We ran EAM (force field) on the (100) surface plane of MoW4 (space group C2/m, monoclinic) (film 19.3 angstroms in thickness) and found that its surface formation energy is 3.1 J m⁻². When the (010) surface of Ta3WMo2 (space group Amm2) (8.0 Å film) is calculated with EAM (force field), the surface formation energy is 2.5 J m⁻². When the (010) surface of Sc4AlN5 (space group Immm) (8.9 Å film) is calculated with PET-OMAD-S (machine-learned potential), the surface formation energy is 1.2 J m⁻². We ran DFT-PBE on the (10-11) surface plane of D019 CdMg3 (film 14.9 angstroms in thickness) and found that its surface formation energy is 0.7 J m⁻². We ran DFT-PBEsol on the (001) surface plane of copper disulphide (space group Pa-3, cubic) (film 5.7 angstroms in thickness) and found that its surface formation energy is 0.3 J m⁻². As measured, VC (Fm-3m) has a mean surface energy of 1.35 J/m². We ran DFT-PBEsol on the (001) surface plane of B1 vanadium monocarbide (film 6.2 angstroms in thickness) and found that its surface formation energy is 1.5 J m⁻². We ran SevenNet-l3i5 (machine-learned potential) on the (001) surface plane of rock-salt zirconium mononitride (space group Fm-3m, cubic) (film 4.6 angstroms in thickness) and found that its surface formation energy is 1.2 J m⁻². We ran DFT-PBE on the (010) surface plane of Al3As4Ga3Sb2 (space group Cm, monoclinic) (film 18.8 angstroms in thickness) and found that its surface formation energy is 0.6 J m⁻². When the (11-20) surface of Pb3S2Se (space group P-3m1) (8.6 Å film) is calculated with DFT-PBE, the surface formation energy is 0.2 J m⁻². We ran DFT-PBEsol on the (110) surface plane of fluorite-type cobalt disilicide (space group Fm-3m, cubic) (film 7.6 angstroms in thickness) (remark: doubtful: it includes the strain energy of another functional's geometry) and found that its surface formation energy is 2.0 J m⁻². When the (001) surface plane of Pd3Ti2 (space group Cmcm, orthorhombic) (film 4.6 angstroms in thickness) is calculated with DFT-PBE, the surface formation energy is 1.5 J m⁻². When the (100) surface plane of Ga3Zr (space group I4/mmm, tetragonal) (film 7.8 angstroms in thickness) is calculated with PBE+D2 (remark: doubtful: it includes the strain energy of another functional's geometry), the surface formation energy is 1.9 J m⁻². We ran DFT-PBEsol on the (110) surface of Ru2PtCoAl2 (space group P4mm) (8.2 Å film) (remark: doubtful: it includes the strain energy of another functional's geometry) and found that its surface formation energy is 2.3 J m⁻². In the lab, Mo (Im-3m) shows a mean surface energy of 1.96 J/m² (solid at melting point). When the (111) surface plane of body-centered cubic molybdenum (film 5.4 angstroms in thickness) is calculated with spline MEAM (force field), the surface formation energy is 3.2 J m⁻². We ran PW91 on the (110) surface plane of B2 AlIr (film 12.7 angstroms in thickness) (remark: doubtful: it includes the strain energy of another functional's geometry) and found that its surface formation energy is 1.6 J m⁻². We ran DFT-r2SCAN on the (11-20) surface of wurtzite MgTe (space group P63mc) (11.5 Å film) (remark: doubtful: it includes the strain energy of another functional's geometry) and found that its surface formation energy is 0.4 J m⁻². When the (110) surface of RuIr (space group P4/mmm) (5.7 Å film) is calculated with DFT-PBE, the surface formation energy is 3.4 J m⁻². When the (100) surface plane of rutile stannic oxide (film 9.7 angstroms in thickness) is calculated with rigid-ion Morse (force field), the surface formation energy is 2.2 J m⁻². We ran DFT-PBEsol on the (0001) surface of hexagonal Na3P (space group P63/mmc) (13.2 Å film) and found that its surface formation energy is 0.4 J m⁻². When the (11-20) surface plane of magnesium silicon nitride (space group R3m, rhombohedral) (film 4.6 angstroms in thickness) is calculated with PET-OMat-S (machine-learned potential), the surface formation energy is 1.3 J m⁻². When the (100) surface of epsilon-HfH2 (space group I4/mmm) (8.7 Å film) is calculated with DFT-PBEsol, the surface formation energy is 2.2 J m⁻². We ran DFT-PBE on the (11-20) surface plane of AlBN2 (space group R3m, rhombohedral) (film 8.6 angstroms in thickness) and found that its surface formation energy is 1.1 J m⁻². We ran DFT-r2SCAN on the (001) surface of NiAl (space group Pmmn) (5.1 Å film) (remark: doubtful: it includes the strain energy of another functional's geometry) and found that its surface formation energy is 1.3 J m⁻². When the (100) surface of MoWSi4 (space group P4/nmm) (8.1 Å film) is calculated with PET-MAD-S 1.6 (machine-learned potential), the surface formation energy is 2.9 J m⁻². When the (100) surface plane of GeSiTi (space group Fdd2, orthorhombic) (film 3.7 angstroms in thickness) is calculated with DFT-PBE, the surface formation energy is 1.6 J m⁻². We ran DFT-PBEsol on the (100) surface plane of Co3Pd4 (space group C2/m, monoclinic) (film 15.7 angstroms in thickness) (remark: doubtful: it includes the strain energy of another functional's geometry) and found that its surface formation energy is 2.1 J m⁻². We ran DFT (LDA) on the (11-20) surface plane of tantalum mononitride (space group P-6m2, hexagonal) (film 7.3 angstroms in thickness) and found that its surface formation energy is 3.6 J m⁻². When the (100) surface plane of GeO4Si (space group P-42_1m, tetragonal) (film 8.6 angstroms in thickness) is calculated with DFT-PBEsol, the surface formation energy is 1.2 J m⁻². When the (100) surface plane of Al2As3Ga (space group I-4m2, tetragonal) (film 8.0 angstroms in thickness) is calculated with DFT-PBE (remark: doubtful: it includes the strain energy of another functional's geometry), the surface formation energy is 0.7 J m⁻². Experiment gives the (110) surface of GaAs (F-43m) a surface energy of 0.76 J/m² ((110) face, fracture surface energy). When the (110) surface of zinc-blende GaAs (space group F-43m) (4.0 Å film) is calculated with WC, the surface formation energy is 0.6 J m⁻². We ran MACE-MPA-0 (machine-learned potential) on the (110) surface plane of antifluorite potassium monoxide (space group Fm-3m, cubic) (film 9.0 angstroms in thickness) and found that its surface formation energy is 0.3 J m⁻². When the (100) surface plane of Al3Ga2Sb5 (space group C2, monoclinic) (film 19.4 angstroms in thickness) is calculated with PET-OMAD-S (machine-learned potential), the surface formation energy is 0.8 J m⁻².